Formula, Space group, System, Method, Remark, Result
SnSiSeTe monolayer of the SnS structure type whose top side carries Si and Te and whose bottom side carries Sn and Se, -, "undisplaced configuration, polar-phase lattice constants", DFT (LDA), "not checked against measurements; the gap closes, so it's sensitive to the k-mesh", relative energy (polar phase set to zero) 13.93 meV per 4-atom cell
"GaN(101̄0), clean surface", -, "band of the antisymmetric C-H stretch of CH3 bonded to Si (the highest in wavenumber of 3 such; 2 modes per cell) at the reacting site after the step SiMe3(NMe2) → SiMe3* + NMe2*, supercell cross-section 1.0 nm²", DFT-PBEsol, the product may have lower forms, d_avg of the bonds involved in the stretching mode 1.100 Å
polar orthorhombic (Pca21) ZrO2 with La on 6.25% of the cation sites and compensating vacancies on 1.56% of the O sites, -, "(111) film at 0% biaxial strain, one quasi-random Zr30La2O63 cell, uniform polarization reversal with oxygen crossing the cation planes, through Pbcm", DFT-PBEsol, the same calculation in r2SCAN+rVV10 missed its lab check; real films switch at far lower fields, "E_c,int from the path's maximum slope, forward direction 15.2 MV/cm; E_c (intrinsic, max. path slope, backward) 14.4 MV/cm"
amorphous oxide of In and Ga in the atomic ratio 3:1, -, "O atom (bonded to 3 In; 3.12 Å from the defect) at an O vacancy (charge 0; the missing O was bonded to 3 In and 1 Ga; nearest metals In at 1.7 Å, In at 2.0 Å, Ga at 2.4 Å, In at 2.7 Å and In at 3.6 Å)", LAK on r²SCAN geometries, such values missed their lab check; a learned potential made the glass, ¹⁷O quadrupolar coupling constant C_Q 4.57 MHz
gas-phase ion-pair formation e⁻ + ScCl3(PMe3) → ScCl2(PMe3)⁺ + Cl⁻ + e⁻, -, -, B2GP-PLYP-D3(BJ)//ωB97X-D3(BJ), not checked against measurements, thermochemical threshold at 0 K 7.71 eV
amorphous oxide of In and Ga in the atomic ratio 2:1, -, "O atom (bonded to 3 In at 2.06 to 2.13 Å), quenched sample no. 4, free of defects", LAK on r²SCAN geometries, such values missed their lab check; a learned potential made the glass, ¹⁷O quadrupolar coupling constant C_Q 4.98 MHz
"hydroxylated anatase TiO2(001), with 4.7 terminal OH per nm²", -, "reaction O-H* + TiI4 → O-TiI3* + HI (first ligand exchange), 1.28 nm² cell", transition-state theory on rev-vdW-DF2//r²SCAN+rVV10, r2SCAN+rVV10 missed its lab check on barriers; a lower path may exist; the products lie above the transition state; the saddle may be that of another motion, "log10 r (r in s⁻¹ per free site), from the gas phase at 1 Torr and 100 °C 1.5; log10 r (r in s⁻¹ per free site), from the gas phase at 1 Torr and 200 °C 1.2; log10 r (r in s⁻¹ per free site), from the gas phase at 1 Torr and 300 °C 0.9; log10 r (r in s⁻¹ per free site), from the gas phase at 1 Torr and 400 °C 0.8; base-10 logarithm of the rate constant (s⁻¹) at 100 °C, with an intermediate as the initial state 1.5; base-10 logarithm of the rate constant (s⁻¹) at 200 °C, with an intermediate as the initial state 4.1"
monoclinic HfO2, P21/c, "interstitial Ir, charge 0, spin 1/2, about C1 symmetry, nucleus: Hf with 7 O at 2.09 to 2.27 Å and 1 Ir at 2.55 Å, 2.55 Å from the atom with the most spin", DD-PBE0 on HSE06 geometries, hardly checked against measurements for such a metal; this charge is never the stable one; the isotropic part lacks core polarization, isotropic hyperfine coupling constant of ¹⁷⁷Hf 26.2 MHz; ¹⁷⁷Hf anisotropic hyperfine parameter b (A∥ = a + 2b) 5.04 MHz
amorphous oxide of In and Zn in the atomic ratio 2:1, -, "O atom (neighbours In at 2.06 Å (which has 5 O), In at 2.09 Å (5 O), In at 2.13 Å (5 O)), quenched sample no. 8, free of defects", DFT (r2SCAN), not checked against measurements; a learned potential made the glass, initial-state O 1s core-level shift (CLS) from the mean O binding energy in the defect-free film -0.13 eV
Al₃GaP₄, "P4̄3m, #215", "Rh atom occupying a Ga lattice site, chemically ordered alloy, elemental reservoirs (Δμ_i = 0 for all species)", hybrid DFT (HSE06), a hybrid suits this metal reservoir poorly; not checked against measurements, defect formation energy at the valence band maximum (q = -2) 5.34 eV
AlH₂(C₂H₅) + H₂ → AlH₃ + C₂H₆ protolysis transition state in the gas phase, -, reaction path with 2S+1 = 1, ωB97X-D3(BJ), -, bond-breaking Al···C distance 2.13 Å; Al–C Mayer BO (bond being broken) 0.65; breaking-bond distance r(H–H) 1.05 Å; Mayer bond order of the scissile H–H bond 0.40; bond-forming Al···H distance 1.75 Å; Mayer bond order of the incipient Al···H bond 0.47
"Hf silicate Hf-O scission by H₂O₂(aq) (cluster model Hf(OSiH₃)₂(OH)-OSiH₃, no O-O scission)", -, "3 added explicit waters, c(etchant) = 1 mol/L, via initial addition of the new group to the metal", ωB97M-V/C-PCM//B3LYP-D4, "this method missed its lab check; the metal has fewer neighbors than in many solids, so may react far more easily than its film; the metal may hold too few waters; ωB97M-V's barriers on metals are below measured ones; forms with a further bridge, which can be much lower, were left out", Gibbs free energy barrier at 25 °C (largest rise from the reactants or any preceding minimum) 68.3 kJ mol⁻¹; log10 of the Eyring rate constant per bond (s⁻¹) at 25 °C and 1 M etchant 0.8
"(110) surface of tungsten, initially bare, with 3.5 oxygen atoms added per square nanometer", -, "recoil ejection of W from the surface, out-of-plane outward kick to W, recoil energy 12.17 eV, surface bonds 10 W-W and 1 W-O, 1.15 Å below the highest atom, 0.85 nm² cell, T 0 K, one MD run", r²SCAN molecular dynamics, -, surface-normal KE of W (t = 155.31 fs) 1.07 eV; surface-normal KE of W (t = 209.31 fs) 0.65 eV; surface-normal KE of W (t = 275.31 fs) 0.47 eV
the gas-phase protolysis GeH4 + CH3C(O)OH → GeH3OC(CH3)(O) + H2, -, -, ωB97X-D3(BJ), -, newly formed Ge–O bond distance in product 1 1.83 Å; Mayer bond order of the new Ge-O bond in the first product 0.91; net atomic charge of Ge in the first product by Hirshfeld partitioning 0.39 e; length of the new H-H bond in the second product 0.76 Å; Mayer bond order (MBO) of the H–H bond formed in the second product 1.00
F out-diffusion at the Al-terminated θ-CuAl₂(001) surface, -, "1.4 F nm⁻², initial state: lowest-energy site 2.15–5 Å deep, final state: lowest-energy site ≤ 2.15 Å deep", RPBE + harmonic transition-state theory on rescaled rev-vdW-DF2 geometries and vibrations, not checked against measurements, rate constant at 200 °C expressed as log₁₀(k/s⁻¹) 6.1; rate constant at 300 °C expressed as log₁₀(k/s⁻¹) 7.3; rate constant at 400 °C expressed as log₁₀(k/s⁻¹) 8.1
gas-phase oxidative addition of CH₃OH at Rh(hfac)(CO) to form RhH(CH₃O)(hfac)(CO), -, hfac: hexafluoroacetylacetonate, ωB97M-V//ωB97X-D3(BJ), -, Eckart tunneling correction factor for the highest transition state at 100 °C 2; Eckart tunneling correction factor for the highest transition state at 200 °C 1.5; Eckart tunneling correction factor for the highest transition state at 300 °C 1.4; Eckart tunneling correction factor for the highest transition state at 400 °C 1.3
otherwise H-covered Si(110), -, "band of the antisymmetric Ge-H stretch of GeH3 bonded to Si (one mode per cell) at the reacting site after the step Ge2H6(g) → GeH3* + GeH3* (at two bonded surface atoms (bare Si and bare Ge)), 1.3 nm² cell", r²SCAN+rVV10, the product may have lower forms, d_avg of the bonds involved in the stretching mode 1.533 Å; Cartesian harmonic force constant k coupling the two atoms along their bond 15.4 eV/Å²
interfacial Na at coincident Cu(111)/Ru(0001), -, "solute replacing Cu at its most open site, area per solute 0.72 nm², 13:12 surface unit-cell matching, misorientation 16.1°, Ru ε = -2.7% / -2.7%", DFT (r2SCAN), "not checked against measurements; an idealized interface, with no sites tried inside the Ru", segregation energy from substitutional solution in bulk copper (negative when the solute is bound) -0.26 eV
SiO₂ glass with six Si atoms per OH group (represented by Si₃₆O₇₅H₆), -, "reaction Si-O + HBr → Si-Br + H-O of one molecule with one Si-O bond, at a typical Si–O–Si linkage of 170°, breaking bond 1.61 Å, target Si bonded to 4 O, leaving O to 2 Si", r²SCAN on r²SCAN+rVV10 geometries, "barely checked against measurements; the glass is a bond-switching model; probably about 0.2 eV too low, to judge by coupled cluster on molecules; the attacked bond doesn't fully break; a higher saddle may lie on the way", transition state energy E_TS (referenced to the free gas and pristine glass) 2.17 eV; ΔE‡ relative to the molecule's lowest minimum beside the bond 2.08 eV
a-SiO₂ with 4.1 F atoms/nm², -, "etch step (*O)2SiF2 + H(g) → (*O)SiF2• + *OH (H• breaking the Si-O back bond, from the O side), site with one Si initially coordinated to two F (1.56, 1.58 Å) and two O (1.60, 1.61 Å), cleavage of its 1.61 Å bond, 1.45 nm² surface cell", RPBE//r²SCAN+rVV10, "not checked against measurements; one patch of a glass that a learned potential made; one site of one small amorphous model; the surface is metastable, as it has a lower form", E_ads of the reactant (negative if bound) 0.03 eV
monoclinic ZrO₂, "P2₁/c, #14", "complex of a native O interstitial and a Cl atom occupying an O lattice site, charge +1, at a 3-fold site of O, C1 symmetry, atom: the defect's O, with 1 O and 2 Zr as neighbours", DFT (r2SCAN), -, on-site force constant along the stiffest axis (all other atoms fixed) 25.5 eV/Å²; intermediate principal value of the onsite force-constant tensor Φ_ii (all other atoms clamped) 11.0 eV/Å²; lowest eigenvalue of the single-atom Hessian (all other atoms frozen) 3.05 eV/Å²
gas-phase dissociative ionization e⁻ + SbMe2(OSiMe3) → SbMe(OSiMe3)⁺ + CH3 + 2 e⁻, -, -, B2GP-PLYP-D3(BJ)//ωB97X-D3(BJ), not checked against measurements, thermochemical threshold at 0 K 9.48 eV
aqueous-phase reaction H₃PO₄ + Ga(OH)₂(OGaCl₂(H₂O))(H₂O) -> P(O)(OH)₂(OGaCl₂(H₂O)) + Ga(OH)₃(H₂O), -, "1 M undissociated species in pure water, implicit solvent only", LC-ωPBE-D3(BJ)/SMD//B3LYP-D4, checked against only a few measurements, reaction free energy at 25 °C 10.3 kJ mol⁻¹
"atomic N adsorbed on Ge(110), with one H on each top Ge atom", -, coverage 0.74 per nm², r²SCAN+rVV10, "at best metastable, as a reacted form is lower in r2SCAN+rVV10; a bond of the surface opens", "surface deformation energy 3.07 eV; interaction energy (E_int) of the distorted fragments, adsorbate and surface -5.94 eV; adsorption energy contribution from nonlocal vdW correlation -0.09 eV; ΔE_ZPE on adsorption 0.10 eV; largest harmonic wavenumber of the adsorbed species 777 1/cm"